Compound  Space group  Case  Method  Remark  Formation energy [eV per atom]  experiment
TiWP2  P-3m1  -  r²SCAN+SOC  doubtful: it includes the strain energy of another functional's geometry  -0.8  -
Zr3Rh2PdAl2In  Amm2  -  hybrid DFT (HSE06)  -  -1.0  -
ordered CsCuCdSe0.5S1.5  #8  -  DFT-PBEsol  -  -0.7  -
ordered Hf0.8Zr0.2S0.2Te1.8  #8  nanosheet, 1 layer  r²SCAN+D3(BJ)  -  -1.0  -
Po3Se  Im-3m  -  DFT (r2SCAN)  -  0.1  -
Re2S3Se  P-1  -  MACE-MPA-0+D3(BJ) (machine-learned potential)  -  -0.6  -
K2CdGeSe4  I-42m  -  hybrid DFT (HSE06)  -  -0.9  -
PdIn2  #225  -  r²SCAN+D3(BJ)  -  -0.5  -
Ba3EuH4Cl4  I4mm  -  hybrid DFT (HSE06)  -  -1.7  -
ScNi2Zn  #123  -  hybrid DFT (HSE06)  doubtful: it includes the strain energy of another functional's geometry  -0.4  -
CaPtGe  P-62m  -  DFT (r2SCAN)  -  -0.9  -
TiHf6Zr2  #38  -  hybrid DFT (HSE06)  -  0.1  -
MoRuGe4  #11  -  PET-OMAD-S (machine-learned potential)  -  -0.2  -
ZnCuW2S8  #5  -  DFT (LDA)  doubtful: it includes the strain energy of another functional's geometry  -0.4  -
La8Sb5S3  R-3m  -  DFT (r2SCAN)  -  -1.8  -
CuPtSb  #64  -  DFT-PBEsol  -  -0.2  -
YRhAu2  #139  -  PET-OMat-S (machine-learned potential)  -  -0.7  -
ordered Cd0.75Zn0.25S0.75Te0.25  #8  -  hybrid DFT (HSE06)  -  -0.7  -
ZrNb2Co4Ge4  #71  -  DFT-PBEsol  -  -0.5  -
ordered Mg0.5Zn1.5MnSe3  #189  -  DFT (LDA)  doubtful: it includes the strain energy of another functional's geometry  -0.4  -
MgGa2  #194  -  r²SCAN+SOC  -  -0.2  MgGa2 (phase not stated): formation enthalpy -27.72 kJ/mol (derived from measured fusion and liquid mixing enthalpies, fusion and mixing calorimetry)
Zr6ZnSb2  #189  -  DFT (r2SCAN)  -  -0.6  -
AsSBr  #11  -  r²SCAN+D3(BJ)-ATM  -  -0.4  -
Ca2RhIn3  #194  -  GAM  doubtful: it includes the strain energy of another functional's geometry  -0.2  -